First-principles data

Hf8Zr3TiN4 (C2/m)
functional: PET-MAD-S 1.6 (machine-learned potential)
transverse speed of sound in a polycrystal: 2.471 km/s
elastic Debye temperature: 317.7 K

Cs2CuAgCrTe4 (Cm)
functional: SevenNet-0 (machine-learned potential)
transverse speed of sound in a polycrystal: 1.179 km/s
elastic Debye temperature: 123.4 K

SrCuCrAs2 (I-4m2)
functional: PBEsol
transverse speed of sound in a polycrystal: 2.164 km/s
elastic Debye temperature: 267.8 K

ZnCd4Se2S3 (C2)
functional: PET-MAD-S 1.6 (machine-learned potential)
transverse speed of sound in a polycrystal: 1.890 km/s
elastic Debye temperature: 215.6 K

Au8Cu6InGa (Cmmm)
functional: SevenNet-l3i5 (machine-learned potential)
remark: doubtful: it relaxed to a cell whose proportions differ from the given one's by over 8%
transverse speed of sound in a polycrystal: 1.152 km/s
elastic Debye temperature: 155.1 K

Sc2Se2Te (Immm)
functional: PBEsol
transverse speed of sound in a polycrystal: 2.492 km/s
elastic Debye temperature: 278.0 K

CsK2Cr3Te6 (C2/m)
functional: PBEsol
transverse speed of sound in a polycrystal: 1.981 km/s
elastic Debye temperature: 212.5 K

Ti2Co3Cu3 (Fmmm)
functional: EAM (force field)
remark: doubtful: it relaxed to a cell whose proportions differ from the given one's by over 8%
transverse speed of sound in a polycrystal: 2.357 km/s
elastic Debye temperature: 336.8 K

InGaLu2O6 (C2/m)
functional: PBEsol
transverse speed of sound in a polycrystal: 3.019 km/s
elastic Debye temperature: 448.8 K

Cr2Co2Ni3Pt (Fmmm)
functional: r2SCAN
remark: doubtful
transverse speed of sound in a polycrystal: 2.628 km/s
elastic Debye temperature: 382.8 K

Ni3PdCu (Cmcm)
functional: EAM (force field)
transverse speed of sound in a polycrystal: 2.470 km/s
elastic Debye temperature: 359.6 K

GaAl3As2Sb2 (Cm)
functional: PBEsol
transverse speed of sound in a polycrystal: 2.786 km/s
elastic Debye temperature: 312.2 K